Compound; Space group; System; Theory; Result
Rb2Zn2OSe2; C2/m; +1% uniaxial strain along [100]; PET-OMat-S+D3(BJ) (machine-learned potential); "E_strain 0.607 meV atom⁻¹; longitudinal stress in uniaxial tension (+) or compression (−) 0.813 GPa"
CoGa₂; P4/mmm; +2% biaxial strain in (110), no Poisson relaxation; r2SCAN; calculated E_g 0.0 eV
Al₅P₂As₃; I4̄m2; -; N12-SX; calculated E_g (direct) 2.365 eV
hafnium(IV) telluride (HfTe₂); P6₃mc; under an applied pressure of 3 GPa; HSE06+D3(BJ); calculated E_g 0.0 eV